Relaxed structures from a DFT study of cyclo[CH2CH2CH2CH2CH] adsorbed on Si/Ti-terminated C54-TiSi2(131) (axes a < b < c)

They can include metastable forms and reference structures, such as a clean host or a free molecule. Learned potentials proposed many of the starting structures, and made any amorphous part.

A slab (C5H9Si48Ti24), relaxed in rev-vdW-DF2 with the first 36 atoms held:
86
Lattice="11.2998 0 0 -0.3276 9.7828 0 0 0 25" pbc="T T F"
Ti 2.534 0.134 6.02
Si -0.004 1.211 6
Si 8.731 2.317 6.04
Ti 6.192 3.394 6.02
Si 3.653 4.472 6
Si 1.088 5.578 6.04
Ti 9.849 6.655 6.02
Si 7.311 7.733 6
Si 4.746 8.839 6.04
Si 6.667 0.95 6.575
Si 4.103 2.057 6.615
Ti 1.564 3.134 6.596
Si 10.325 4.211 6.575
Si 7.76 5.317 6.615
Ti 5.221 6.395 6.596
Si 2.682 7.472 6.575
Si 0.117 8.578 6.615
Ti 8.879 9.656 6.596
Si 4.083 0.167 8.302
Si 1.518 1.274 8.342
Ti 10.279 2.351 8.322
Si 7.74 3.428 8.302
Si 5.175 4.535 8.342
Ti 2.636 5.612 8.322
Si 0.098 6.689 8.302
Si 8.832 7.796 8.342
Ti 6.294 8.873 8.322
Si 8.189 1.013 8.918
Ti 5.651 2.09 8.898
Si 3.112 3.168 8.878
Si 0.547 4.274 8.918
Ti 9.308 5.351 8.898
Si 6.769 6.428 8.878
Si 4.204 7.535 8.918
Ti 1.666 8.612 8.898
Si 10.427 9.69 8.878
Si 0.513 2.374 10.619
Si 4.168 5.647 10.617
Ti 10.367 7.835 10.644
Si 7.839 8.926 10.624
Si 5.604 0.254 10.681
Ti 3.042 1.32 10.68
Si 9.239 3.52 10.679
Ti 6.694 4.592 10.676
Si 1.621 6.766 10.663
Si 7.216 2.15 11.187
Ti 2.079 4.298 11.224
Si 10.877 5.404 11.178
Ti 5.746 7.563 11.204
Si 3.252 8.66 11.187
Ti 9.731 1.055 11.328
Si 4.597 3.26 11.279
Si 8.269 6.528 11.252
Si 0.638 9.755 11.283
Si 0.674 7.81 12.845
Ti 7.147 0.267 12.899
Si 4.689 1.275 12.897
Ti 10.773 3.553 12.858
Si 8.303 4.592 12.927
Ti 3.147 6.781 12.876
Si 9.355 8.919 12.937
Si 1.934 2.432 12.952
Si 5.624 5.74 12.965
Ti 6.177 3.277 13.444
Ti 9.88 6.51 13.441
Si 8.604 2.223 13.486
Si 3.608 4.271 13.49
Si 1.094 5.366 13.535
Si 7.276 7.564 13.484
Si 4.771 8.614 13.507
Ti 2.273 9.738 13.513
Si 0.042 1.028 13.646
H 1.667 8.54 15.056
H 2.987 1.128 15.151
C -0.017 0.92 15.614
H 10.69 8.5 15.631
H 1.313 2.708 15.747
H 10.303 1.298 15.944
C 2.374 0.79 16.046
C 1.467 9.141 15.999
C 1.156 1.721 16.211
C -0.053 9.297 16.156
H 1.926 8.488 16.755
H 3.116 0.9 16.851
H 10.972 9.244 17.225
H 0.973 1.887 17.287

A slab (C5H9Si48Ti24), relaxed in rev-vdW-DF2 with the first 36 atoms held:
86
Lattice="11.2998 0 0 -0.3276 9.7828 0 0 0 25" pbc="T T F"
Ti 2.534 0.134 6.02
Si -0.004 1.211 6
Si 8.731 2.317 6.04
Ti 6.192 3.394 6.02
Si 3.653 4.472 6
Si 1.088 5.578 6.04
Ti 9.849 6.655 6.02
Si 7.311 7.733 6
Si 4.746 8.839 6.04
Si 6.667 0.95 6.575
Si 4.103 2.057 6.615
Ti 1.564 3.134 6.596
Si 10.325 4.211 6.575
Si 7.76 5.317 6.615
Ti 5.221 6.395 6.596
Si 2.682 7.472 6.575
Si 0.117 8.578 6.615
Ti 8.879 9.656 6.596
Si 4.083 0.167 8.302
Si 1.518 1.274 8.342
Ti 10.279 2.351 8.322
Si 7.74 3.428 8.302
Si 5.175 4.535 8.342
Ti 2.636 5.612 8.322
Si 0.098 6.689 8.302
Si 8.832 7.796 8.342
Ti 6.294 8.873 8.322
Si 8.189 1.013 8.918
Ti 5.651 2.09 8.898
Si 3.112 3.168 8.878
Si 0.547 4.274 8.918
Ti 9.308 5.351 8.898
Si 6.769 6.428 8.878
Si 4.204 7.535 8.918
Ti 1.666 8.612 8.898
Si 10.427 9.69 8.878
Si 0.514 2.388 10.619
Ti 6.713 4.574 10.643
Si 4.177 5.661 10.619
Si 7.829 8.9 10.618
Si 5.588 0.259 10.681
Ti 3.04 1.329 10.677
Si 9.264 3.515 10.671
Si 1.621 6.78 10.687
Ti 10.358 7.85 10.68
Ti 9.725 1.041 11.219
Si 7.223 2.15 11.169
Ti 2.088 4.306 11.205
Si 10.893 5.404 11.176
Si 3.234 8.671 11.191
Si 0.947 -0.001 11.279
Si 4.611 3.267 11.253
Si 8.27 6.501 11.312
Ti 5.743 7.569 11.305
Ti 7.125 0.325 12.863
Si 4.655 1.316 12.921
Ti 10.796 3.54 12.882
Si 8.32 4.551 12.906
Si 5.678 5.645 12.9
Ti 3.173 6.797 12.909
Si 0.7 7.806 12.923
Si 1.974 2.474 12.955
Si 9.286 8.982 12.966
Ti 2.53 0.016 13.45
Ti 6.22 3.25 13.435
Si 11.255 1.042 13.496
Si 8.753 2.12 13.531
Si 3.612 4.301 13.482
Si 1.099 5.383 13.507
Ti 9.896 6.507 13.468
Si 4.663 8.733 13.516
Si 7.308 7.644 13.558
H 9.732 7.529 15.342
C 7.564 7.201 15.443
H 9.262 5.748 15.49
H 6.901 6.344 15.666
C 9.009 6.791 15.797
H 7.843 9.247 16.114
C 7.309 8.337 16.445
H 6.242 8.594 16.52
C 9.142 6.961 17.334
H 10.089 7.46 17.586
H 9.153 5.981 17.831
C 7.91 7.803 17.756
H 7.172 7.161 18.263
H 8.178 8.608 18.455

A slab (C5H9Si48Ti24), relaxed in rev-vdW-DF2 with the first 36 atoms held:
86
Lattice="11.2998 0 0 -0.3276 9.7828 0 0 0 25" pbc="T T F"
Ti 2.534 0.134 6.02
Si -0.004 1.211 6
Si 8.731 2.317 6.04
Ti 6.192 3.394 6.02
Si 3.653 4.472 6
Si 1.088 5.578 6.04
Ti 9.849 6.655 6.02
Si 7.311 7.733 6
Si 4.746 8.839 6.04
Si 6.667 0.95 6.575
Si 4.103 2.057 6.615
Ti 1.564 3.134 6.596
Si 10.325 4.211 6.575
Si 7.76 5.317 6.615
Ti 5.221 6.395 6.596
Si 2.682 7.472 6.575
Si 0.117 8.578 6.615
Ti 8.879 9.656 6.596
Si 4.083 0.167 8.302
Si 1.518 1.274 8.342
Ti 10.279 2.351 8.322
Si 7.74 3.428 8.302
Si 5.175 4.535 8.342
Ti 2.636 5.612 8.322
Si 0.098 6.689 8.302
Si 8.832 7.796 8.342
Ti 6.294 8.873 8.322
Si 8.189 1.013 8.918
Ti 5.651 2.09 8.898
Si 3.112 3.168 8.878
Si 0.547 4.274 8.918
Ti 9.308 5.351 8.898
Si 6.769 6.428 8.878
Si 4.204 7.535 8.918
Ti 1.666 8.612 8.898
Si 10.427 9.69 8.878
Si 0.514 2.378 10.618
Si 4.171 5.648 10.619
Ti 10.371 7.835 10.642
Si 7.835 8.922 10.619
Si 5.606 0.258 10.687
Ti 3.043 1.328 10.681
Si 9.245 3.519 10.681
Ti 6.697 4.589 10.677
Si 1.622 6.776 10.671
Si 7.219 2.148 11.191
Ti 2.082 4.301 11.219
Si 10.881 5.411 11.169
Ti 5.745 7.566 11.205
Si 3.251 8.665 11.176
Ti 9.728 1.047 11.305
Si 4.605 3.26 11.279
Si 8.268 6.528 11.253
Si 0.627 9.762 11.312
Ti 7.158 0.275 12.909
Si 4.684 1.283 12.923
Ti 10.782 3.585 12.863
Si 8.312 4.576 12.921
Ti 3.153 6.8 12.882
Si 0.677 7.811 12.905
Si 9.334 8.905 12.899
Si 1.971 2.459 12.967
Si 5.631 5.735 12.955
Ti 9.877 6.511 13.434
Si 8.647 2.211 13.516
Ti 6.188 3.276 13.45
Si 3.613 4.303 13.497
Si 1.111 5.38 13.532
Si 7.269 7.562 13.482
Si 4.756 8.643 13.507
Ti 2.254 9.767 13.468
Si -0.008 1.121 13.556
C 0.245 0.676 15.441
H 2.413 0.999 15.351
H 1.611 9.001 15.481
H 10.55 9.604 15.662
C 1.687 0.259 15.796
H 0.535 2.719 16.113
C -0.005 1.812 16.443
H 10.23 2.075 16.518
C 1.812 0.412 17.335
H 2.767 0.886 17.601
C 0.593 1.275 17.756
H 1.468 9.209 17.822
H 11.147 0.648 18.268
H 0.875 2.08 18.449

A slab (C5H9Si48Ti24), relaxed in rev-vdW-DF2 with the first 36 atoms held:
86
Lattice="11.2998 0 0 -0.3276 9.7828 0 0 0 25" pbc="T T F"
Ti 2.534 0.134 6.02
Si -0.004 1.211 6
Si 8.731 2.317 6.04
Ti 6.192 3.394 6.02
Si 3.653 4.472 6
Si 1.088 5.578 6.04
Ti 9.849 6.655 6.02
Si 7.311 7.733 6
Si 4.746 8.839 6.04
Si 6.667 0.95 6.575
Si 4.103 2.057 6.615
Ti 1.564 3.134 6.596
Si 10.325 4.211 6.575
Si 7.76 5.317 6.615
Ti 5.221 6.395 6.596
Si 2.682 7.472 6.575
Si 0.117 8.578 6.615
Ti 8.879 9.656 6.596
Si 4.083 0.167 8.302
Si 1.518 1.274 8.342
Ti 10.279 2.351 8.322
Si 7.74 3.428 8.302
Si 5.175 4.535 8.342
Ti 2.636 5.612 8.322
Si 0.098 6.689 8.302
Si 8.832 7.796 8.342
Ti 6.294 8.873 8.322
Si 8.189 1.013 8.918
Ti 5.651 2.09 8.898
Si 3.112 3.168 8.878
Si 0.547 4.274 8.918
Ti 9.308 5.351 8.898
Si 6.769 6.428 8.878
Si 4.204 7.535 8.918
Ti 1.666 8.612 8.898
Si 10.427 9.69 8.878
Si 0.513 2.385 10.617
Si 4.172 5.663 10.629
Si 7.836 8.908 10.621
Si 5.601 0.258 10.675
Ti 3.045 1.327 10.667
Si 9.262 3.519 10.685
Ti 6.702 4.592 10.697
Si 1.623 6.78 10.679
Ti 10.37 7.844 10.669
Ti 9.724 1.035 11.25
Si 7.196 2.152 11.192
Ti 2.084 4.306 11.201
Si 10.889 5.403 11.178
Ti 5.749 7.573 11.224
Si 3.244 8.671 11.176
Si 0.951 -0.001 11.282
Si 4.595 3.27 11.26
Si 8.273 6.527 11.274
Ti 7.154 0.269 12.881
Si 4.669 1.3 12.872
Ti 10.811 3.547 12.887
Si 8.324 4.551 12.945
Ti 3.155 6.819 12.896
Si 0.702 7.802 12.905
Si 9.336 8.944 12.939
Si 1.997 2.478 12.957
Si 5.627 5.75 12.981
Ti 2.559 0.006 13.436
Si 8.77 2.157 13.433
Ti 9.884 6.505 13.444
Si 0.037 1.056 13.48
Ti 6.166 3.302 13.456
Si 3.613 4.329 13.472
Si 1.112 5.378 13.528
Si 7.324 7.558 13.491
Si 4.747 8.67 13.514
H 7.193 0.553 14.898
C 7.88 1.442 15.059
H 7.25 3.58 15.269
H 5.903 2.364 15.557
C 6.992 2.564 15.69
H 9.847 0.747 15.829
C 8.842 0.992 16.201
H 8.434 0.085 16.683
H 9.483 2.975 16.797
C 8.835 2.167 17.181
C 7.373 2.626 17.18
H 7.217 3.625 17.61
H 6.754 1.911 17.747
H 9.197 1.891 18.181

A slab (C5H9Si48Ti24), relaxed in rev-vdW-DF2 with the first 36 atoms held:
86
Lattice="11.2998 0 0 -0.3276 9.7828 0 0 0 25" pbc="T T F"
Ti 2.534 0.134 6.02
Si -0.004 1.211 6
Si 8.731 2.317 6.04
Ti 6.192 3.394 6.02
Si 3.653 4.472 6
Si 1.088 5.578 6.04
Ti 9.849 6.655 6.02
Si 7.311 7.733 6
Si 4.746 8.839 6.04
Si 6.667 0.95 6.575
Si 4.103 2.057 6.615
Ti 1.564 3.134 6.596
Si 10.325 4.211 6.575
Si 7.76 5.317 6.615
Ti 5.221 6.395 6.596
Si 2.682 7.472 6.575
Si 0.117 8.578 6.615
Ti 8.879 9.656 6.596
Si 4.083 0.167 8.302
Si 1.518 1.274 8.342
Ti 10.279 2.351 8.322
Si 7.74 3.428 8.302
Si 5.175 4.535 8.342
Ti 2.636 5.612 8.322
Si 0.098 6.689 8.302
Si 8.832 7.796 8.342
Ti 6.294 8.873 8.322
Si 8.189 1.013 8.918
Ti 5.651 2.09 8.898
Si 3.112 3.168 8.878
Si 0.547 4.274 8.918
Ti 9.308 5.351 8.898
Si 6.769 6.428 8.878
Si 4.204 7.535 8.918
Ti 1.666 8.612 8.898
Si 10.427 9.69 8.878
Si 0.514 2.386 10.618
Ti 6.715 4.575 10.639
Si 4.179 5.661 10.623
Si 7.827 8.898 10.62
Si 5.585 0.259 10.677
Ti 3.04 1.328 10.675
Si 9.267 3.51 10.665
Si 1.621 6.777 10.684
Ti 10.359 7.845 10.676
Ti 9.723 1.039 11.225
Si 7.223 2.149 11.168
Si 4.612 3.266 11.249
Ti 2.086 4.303 11.207
Si 10.889 5.407 11.192
Si 3.234 8.67 11.187
Si 8.27 6.507 11.325
Ti 5.741 7.571 11.303
Si 0.615 9.781 11.276
Ti 7.122 0.32 12.86
Si 4.652 1.314 12.921
Ti 10.798 3.528 12.88
Si 8.324 4.533 12.859
Si 5.712 5.652 12.916
Ti 3.176 6.796 12.905
Si 0.709 7.79 12.896
Si 1.978 2.474 12.957
Si 9.273 8.963 12.957
Ti 2.527 0.01 13.443
Ti 6.218 3.248 13.43
Si -0.035 1.025 13.486
Si 8.748 2.116 13.547
Si 3.621 4.301 13.471
Si 1.107 5.371 13.518
Ti 9.903 6.499 13.523
Si 4.662 8.733 13.516
Si 7.302 7.663 13.612
H 8.882 5.53 15.057
H 10.503 7.597 15.166
C 7.448 7.198 15.515
C 8.702 6.353 15.814
H 6.527 6.643 15.753
H 9.442 9.486 15.813
C 9.849 7.35 16.059
H 7.08 9.294 16.128
C 7.644 8.406 16.452
C 9.166 8.669 16.499
H 8.561 5.744 16.726
H 10.57 6.956 16.789
H 7.279 8.135 17.459
H 9.497 8.972 17.502
